Calculated properties

Formula, Space group, System, Theory, Remark, Result, lab value
PtZn2Al, P4/mmm, -, optB88-vdW, doubtful: it includes the strain energy of another functional's geometry, enthalpy of formation -0.4 eV per atom, -
chalcopyrite copper aluminum disulfide, "I-42d, no. 122", "[001] axis strained by +3%, remaining dimensions unchanged", PBEsol+D3(BJ)+U, -, calculated minimum direct energy gap 2.521 eV, unstrained CuAlS2 (I-42d): band gap 3.4 eV
CrIr3, P2/m, -, LDA, not the ground state, net spin moment 0.0 Bohr magnetons per atom, -
monoclinic Ba2SrPd6Sn3, "C2/m, no. 12", -, r2SCAN, -, calculated bandgap energy 0.0 eV, -
MoNiCu, P-6m2, -, r2SCAN, -, V/N 12 Å³ per atom, -
monoclinic Ag2MnInO4, "C2/m, no. 12", -, N12, -, net spin moment 0.0 Bohr magnetons per atom, -
orthorhombic Mg4YSc3Ir2, "Amm2, no. 38", -1.5% (010) biaxial strain, PBEsol, -, calculated bandgap energy 0.0 eV, -
MoGaN2, P3m1, -, PBEsol, -, orientation-averaged ρλ product 11.38 10⁻¹⁶ Ω m²; in-plane ρλ product 15.18 10⁻¹⁶ Ω m²; (ρλ)_c 7.579 10⁻¹⁶ Ω m²; Poisson's ratio (Voigt–Reuss–Hill average) 0.347; isotropic aggregate VP 6.765 km/s; transverse elastic wave velocity in the polycrystal 3.277 km/s, -
Mg4Pt2GaSi, P-6m2, -, r2SCAN, -, ρ(300 K) 8 μΩ-cm, -
trigonal KInO2, "P-3m1, no. 164", -, PBEsol, -, elastic modulus C33 204.8 GPa; elastic modulus C44 24.11 GPa; Poisson's ratio (Voigt–Reuss–Hill average) 0.293; isotropic aggregate VP 5.344 km/s; transverse elastic wave velocity in the polycrystal 2.890 km/s; Debye temperature from elastic constants 393.8 K, -
tetragonal ZrAl, "P4/mmm, no. 123", -, r2SCAN, -, "phonon-limited in-plane resistivity ρab at room temperature 16.34 μΩ-cm; ρc (phonon-limited, 300 K) 28.70 μΩ-cm; electron-phonon coupling constant λ 0.510; electron mean free path at room temperature 5.643 nm", ZrAl (Cmcm): resistivity 105 μΩ cm (293 K)
trigonal BAl3P3Sb, "P3m1, no. 156", -, r2SCAN, -, density 3.132 g/cm³; mean distance to the closest neighbouring atom 2.277 Å; unit cell dimension a 3.816 Å; length of lattice vector c 12.88 Å; mean distance between the boron site and the 4 closest atoms 2.212 Å, -